Computed values

Compound; Space group; System; Theory; Remark; Result
BaSrNCl; R3m; (11-20) surface, 3.9 Å film; r²SCAN+D4+SOC; -; surface energy per unit area 0.48 J m⁻²
Pd3Se8; R-3; Cu substituting for Pd, 1 in 9; DFT (r2SCAN); -; "cell length a 8.830 angstrom; lattice parameter c 10.41 angstrom; ⟨d_NN⟩ (dopant site, 6-fold coordination) 2.591 angstrom; relative change in volume per atom -0.584 %"
RbSnCl2I(001) surface; P21/m, monoclinic; thickness t = 8.2 Å; r²SCAN+D3(BJ)-ATM; doubtful: the cell's symmetry or starting geometry may have kept it from a lower structure; IP 5.43 eV
Sc4GaAlN2; P-6m2; (11-20) surface, 6.4 Å film; hybrid DFT (HSE06); doubtful; density of electronic states g(E) within roughly 0.2 eV on either side of the Fermi level 0.406 states/eV per atom
hexagonal cesium vanadium trichloride(11-20) surface; P63/mmc, hexagonal; thickness t = 7.2 Å; HSEsol; not the ground state; maximum atom-resolved spin moment 2.613 Bohr magnetons
Ti4GeC2Bi(11-20) surface; P-6m2, hexagonal; thickness t = 7.9 Å; vdW-DF2; doubtful: it includes the strain energy of another functional's geometry; surface energy per unit area 1.24 J m⁻²
LaTlSe2; R-3m; neutral La vacancy, 28-atom cell, from the pure elements; DFT (LDA); doubtful: it includes the strain energy of another functional's geometry; energy of formation 7.75 eV
La2PdZn; P21/m; Ga substituting for Zn, 1 in 8; DFT-PBEsol; -; substitution energy -0.53 eV
Mg2Cd3S3Se2(11-20) surface; R3m, rhombohedral; thickness t = 8.3 Å; BEEF-vdW; doubtful: it includes the strain energy of another functional's geometry; surface energy per unit area 0.41 J m⁻²
MgRuNiAl intermetallic; F-43m, cubic; (110) facet, thickness t = 8.4 Å; HSE12; doubtful: it includes the strain energy of another functional's geometry; surface energy per unit area 2.05 J m⁻²
Ba2Pd3Ga4Sn intermetallic; C222, orthorhombic; Al dopant on a Ga site (Al(Ga)) (site 1 of 3), substitution level 1/12; r²SCAN+SOC; doubtful: it includes the strain energy of another functional's geometry; substitution energy -0.04 eV
Y4RuPt3 intermetallic; P4/mmm, tetragonal; -; DFT-PBEsol; -; "density of electronic states g(E) within roughly 0.2 eV on either side of the Fermi level 0.408 states/eV per atom; Hill-averaged shear modulus G_H 45.03 GPa; Young's modulus (Voigt–Reuss–Hill average) 120.6 GPa; C11 190.0 GPa; C12 85.76 GPa; C13 97.74 GPa"
francium cadmium iodide FrCdI3; C2/m, monoclinic; -; mBEEF; doubtful: it includes the strain energy of another functional's geometry; E_f -1.24 eV/atom
Be2H3BO5; P1; -; HSE06+D3(BJ); -; calculated direct gap E_g,dir 7.705 eV
Ti2MoAl intermetallic; P4/mmm, tetragonal; neutral Mo-site vacancy (V(Mo)), periodic cell with 32 atoms; DFT-PBEsol; -; density of electronic states g(E) within roughly 0.4 eV on either side of the Fermi level 0.771 states/eV per atom
magnesium mercury selenide Mg2HgSe3; Cc, monoclinic; (010) facet, thickness t = 12.7 Å; rev-vdW-DF2; -; calculated direct gap E_g,dir 1.565 eV
strontium nickel copper phosphide Sr2NiCuP2; P-6m2, hexagonal; neutral interstitial P (P(i)), periodic cell with 24 atoms; DFT (r2SCAN); -; maximum displacement of a host atom from its unrelaxed position 1.005 angstrom
magnesium mercury selenide MgHgSe2; Pmn21, orthorhombic; -; DFT (r2SCAN); -; E_f -0.84 eV/atom
TiS; P63/mmc; Sb substituting for Ti, 1 in 18; r²SCAN+SOC; -; density of electronic states g(E) within roughly 0.4 eV on either side of the Fermi level 0.617 states/eV per atom
Zr3Sn; Pm-3m; -; DFT (r2SCAN); -; "Poisson's ratio (Hill) 0.324; longitudinal sound speed in the polycrystalline material 4.696 km/s; transverse acoustic velocity v_T in polycrystalline form 2.398 km/s; Θ_D (elastic) 284.2 K"
ZrTiPd intermetallic; P4/mmm, tetragonal; (101) facet, thickness t = 12.2 Å; DFT (LDA); doubtful: it includes the strain energy of another functional's geometry; surface energy per unit area 2.21 J m⁻²
MgCu2SiSSe3; Cm, monoclinic; -; HSE12; -; calculated E_g 2.62 eV
CaPdTeO6; P312; -; DFT-PBEsol; -; volume per atom 12.9 A^3/atom
Cs2Rb2AsI; Cm, monoclinic; -; optB88-vdW; doubtful: it includes the strain energy of another functional's geometry; enthalpy of mixing ΔH_mix from the R-3m end members Cs4AsI and Rb4AsI 5.991 meV/atom
B2 ScZn(110) surface; -; thickness t = 7.0 Å; DFT-PBEsol; -; workfunction 4.00 eV
Sc4RuPd3 intermetallic; P4/mmm, tetragonal; Ir dopant on a Ru site (Ir(Ru)), substitution level 1/4; hybrid DFT (HSE06); -; density of electronic states g(E) within roughly 0.4 eV on either side of the Fermi level 0.404 states/eV per atom
Y4ZnGa3 intermetallic; Pmm2, orthorhombic; neutral Zn-on-Y antisite (Zn(Y)) (next to 6 Ga and 1 Zn), relative to the pure elements, supercell of 32 atoms; DFT-PBEsol; -; energy of formation 1.84 eV
SrCuZn2Ga intermetallic; Imm2, orthorhombic; -; DFT (r2SCAN); -; density of electronic states g(E) within roughly 0.2 eV on either side of the Fermi level 0.472 states/eV per atom
LaPtCu4 intermetallic; F-43m, cubic; neutral Cu-site vacancy (V(Cu)), periodic cell with 24 atoms; DFT (r2SCAN); -; "mean outward NN displacement Δr around the defect 0.073 angstrom; maximum displacement of a host atom from its unrelaxed position 0.186 angstrom"
Zn2In3 intermetallic; P4/mbm, tetragonal; (101) facet, thickness t = 12.6 Å; r²SCAN+SOC; doubtful; density of electronic states g(E) within roughly 0.2 eV on either side of the Fermi level 0.407 states/eV per atom
CaZn2GaAl intermetallic; Imm2, orthorhombic; (100) facet, thickness t = 6.1 Å; MACE-MPA-0 (machine-learned potential); -; surface energy per unit area 0.89 J m⁻²
InGa3As3Sb; Amm2, orthorhombic; neutral interstitial Cu (Cu(i)), relative to the pure elements, supercell of 32 atoms; hybrid DFT (HSE06); doubtful: it includes the strain energy of another functional's geometry; energy of formation 1.90 eV